{"formula": "CH2C adsorbed on W(110)", "xc": "rev-vdW-DF2", "nearest surface W distance from adsorbate C [Å]": 2.09, "intramolecular C–C bond length of the adsorbed species [Å]": 1.45, "d_max(C-H) within the adsorbate [Å]": 1.14}